[PBEsol] wurtzite InAs in P63mc, Si substituting for As, 4.17% Si: computed ε(lowest unoccupied) − ε(highest occupied) = 0.000 eV
[PBEsol] In8P3As5 in Cm, Pb substituting for In (site 6 of 6), 1 in 16: computed ε(lowest unoccupied) − ε(highest occupied) = 0.000 eV
[vdW-DF-C09] Al2Ga5As2Sb5 in P1, triclinic, neutral gallium vacancy (V(Ga)) (site 2 of 5), 28-atom supercell: computed ε(lowest unoccupied) − ε(highest occupied) = 0.000 eV
[r2SCAN] MgTaRuIr in F-43m, neutral Ta-on-Ru antisite, 32-atom cell (remark: doubtful: the moment doesn't fit the electron count, so bands are partly filled on this k-mesh): computed ε(lowest unoccupied) − ε(highest occupied) = 0.000 eV
[r2SCAN+D3(BJ)] Pt2ZrS2Se4 in Cm, monoclinic, sulfur-site antimony (Sb(S)) (next to 1 Pt and 2 Zr), 25% Sb-doped: computed ε(lowest unoccupied) − ε(highest occupied) = 0.000 eV
[LDA] Ga4In4As7Sb in Pm, monoclinic, indium-site lead (Pb(In)) (site 4 of 4), site fraction 1/8: computed ε(lowest unoccupied) − ε(highest occupied) = 0.000 eV
[HSE06] Ge4Si7C in R3, rhombohedral, neutral silicon vacancy (V(Si)) (site 2 of 5), 24-atom supercell (remark: doubtful: the moment doesn't fit the electron count, so bands are partly filled on this k-mesh): computed ε(lowest unoccupied) − ε(highest occupied) = 0.000 eV, net spin magnetic moment per cell = 1.25 Bohr magnetons, highest spin moment of any atom = 0.188 Bohr magnetons
[PBEsol] AlIn4As3Sb2 in P1, triclinic, indium-site lead (Pb(In)) (site 2 of 4), site fraction 1/12: computed ε(lowest unoccupied) − ε(highest occupied) = 0.000 eV
[PBEsol] W4STe7 in P3m1, trigonal, tellurium-site iodine (I(Te)) (site 1 of 7), site fraction 1/28: computed ε(lowest unoccupied) − ε(highest occupied) = 0.000 eV
[TASK] AuLaS2 in Pc, monoclinic, sulfur-site arsenic (As(S)) (next to 2 Au), site fraction 1/16: computed ε(lowest unoccupied) − ε(highest occupied) = 1.201 eV
[HSE06] RbTe in Pbam, orthorhombic, rubidium-site strontium (Sr(Rb)), site fraction 1/16 (remark: doubtful: a missing or small moment may come from starting with too little spin, or none): computed ε(lowest unoccupied) − ε(highest occupied) = 0.000 eV
[r2SCAN] ZnHg3Te4 in R3m, rhombohedral, mercury-site silver (Ag(Hg)) (site 3 of 3), site fraction 1/12: computed ε(lowest unoccupied) − ε(highest occupied) = 0.000 eV
[B3LYP] wolframite nickel tungsten oxide, nickel-site gold (Au(Ni)), site fraction 1/4 (remark: not the ground state): computed ε(lowest unoccupied) − ε(highest occupied) = 1.495 eV, net spin magnetic moment per cell = 7 Bohr magnetons, highest spin moment of any atom = 1.742 Bohr magnetons
[HSE06] Fe4YP10Se2 in P1, triclinic, well-separated dopants: computed ε(lowest unoccupied) − ε(highest occupied) = 0.000 eV
[LDA] Ga2PSb in P1, triclinic, neutral phosphorus-on-gallium antisite defect (P(Ga)) (site 5 of 6), 24-atom supercell: computed ε(lowest unoccupied) − ε(highest occupied) = 0.000 eV
[HSE06] TiPtSi in Pnma, Zr substituting for Ti, 1 in 8: computed ε(lowest unoccupied) − ε(highest occupied) = 0.000 eV
[HSE06] CuSr2B2O6 in P21/c, monoclinic, neutral oxygen vacancy (V(O)) (site 1 of 3), 44-atom supercell: computed ε(lowest unoccupied) − ε(highest occupied) = 2.558 eV, net spin magnetic moment per cell = 2 Bohr magnetons, highest spin moment of any atom = 0.730 Bohr magnetons
[B1WC] Cd4SSeTe2 in I-42m, tetragonal, selenium-site arsenic (As(Se)), site fraction 1/4 (remark: doubtful: the step to a band edge, which was taken from another method's bands, may not hold here): computed ε(lowest unoccupied) − ε(highest occupied) = 0.000 eV
[r2SCAN+D3(BJ)] Cd5OS4 in I-4m2, P substituting for S (site 2 of 2), 1 in 12: computed ε(lowest unoccupied) − ε(highest occupied) = 0.300 eV
[TPSS] SnGe2SSe2 in P3m1, trigonal, tin-site gallium (Ga(Sn)) (next to 3 S and 3 Se), 16.7% Ga-doped: computed ε(lowest unoccupied) − ε(highest occupied) = 0.000 eV
[LDA] HgPtCs2Br6 in I4/mmm, tetragonal, neutral bromine vacancy (V(Br)) (next to 1 Pt), 30-atom supercell: computed ε(lowest unoccupied) − ε(highest occupied) = 0.000 eV
[HSE06] Na4H12N8C8O11F in Cm: computed ε(lowest unoccupied) − ε(highest occupied) = 2.173 eV, highest spin moment of any atom = 0.358 Bohr magnetons
[LDA] Ga7P3As3Sb in Cm, monoclinic: computed ε(lowest unoccupied) − ε(highest occupied) = 0.000 eV
[HSE06] calcium metavanadate in C2/m, monoclinic, vanadium-site tin (Sn(V)), site fraction 1/6: computed ε(lowest unoccupied) − ε(highest occupied) = 2.704 eV, net spin magnetic moment per cell = 1 Bohr magnetons, highest spin moment of any atom = 0.866 Bohr magnetons
[HSE06] gallium mononitride, gallium-site vanadium, site fraction 1/24: computed ε(lowest unoccupied) − ε(highest occupied) = 2.281 eV, net spin magnetic moment per cell = 2 Bohr magnetons, highest spin moment of any atom = 1.614 Bohr magnetons
[PBEsol] SnPb3S3Se in Cm, monoclinic, neutral lead vacancy (V(Pb)) (site 6 of 6), 48-atom supercell: computed ε(lowest unoccupied) − ε(highest occupied) = 0.000 eV
[HSE06] TaVO4 in I41md, tetragonal, neutral tantalum vacancy (Vac(Ta)), 36-atom supercell: computed ε(lowest unoccupied) − ε(highest occupied) = 1.967 eV, net spin magnetic moment per cell = 7 Bohr magnetons, highest spin moment of any atom = 1.636 Bohr magnetons
[HSE06] stannite CZGeSe in I-42m, tetragonal, copper-site sodium (Na(Cu)), site fraction 1/8: computed ε(lowest unoccupied) − ε(highest occupied) = 0.939 eV
[BEEF-vdW] wurtzite ZnO in P63mc, Se substituting for Zn, 1 in 18: computed ε(lowest unoccupied) − ε(highest occupied) = 0.453 eV
[HSE06] Li2FeSiO4 in Pmn21, Sb substituting for Fe, 1 in 4 (remark: doubtful: the cell's symmetry or starting geometry may have kept it from a lower structure): computed ε(lowest unoccupied) − ε(highest occupied) = 0.000 eV
[vdW-DF2] Cd2Ba2Sb3 in C2/m, monoclinic, cadmium-site silver (Ag(Cd)) (site 1 of 2), 12.5% Ag-doped: computed ε(lowest unoccupied) − ε(highest occupied) = 0.000 eV
[HSE06] FeLa2NaO6 in R-3, rhombohedral, iron-site cobalt (Co(Fe)), site fraction 1/4: computed ε(lowest unoccupied) − ε(highest occupied) = 2.081 eV, net spin magnetic moment per cell = 11 Bohr magnetons, highest spin moment of any atom = 2.746 Bohr magnetons